Simulation summary

Formula  Symmetry  System  Functional  Remark  Result
tin monoselenide  -  freestanding sheet, under an in-plane biaxial strain of +2%  GLLB-SC  doubtful: the k-points may have missed a band edge, or a crossing of bands  theoretical minimum direct band gap 1.690 eV
Sc8AlInN10  P4/m  +1.5% shear strain between [110] and [001]  GGA-PBE  -  theoretical electronic band gap 0.59 eV
Ta2I  C2/m  -  GGA-PBEsol  -  K_0 114 GPa
gadolinium oxybromide  P4/nmm  -3% biaxial strain parallel to (001)  PBE+D3(BJ)  -  largest atomic spin magnetic moment 6.768 Bohr magnetons; E_strain 16.16 meV per atom; mean in-plane normal stress in the tension-positive convention -4.491 GPa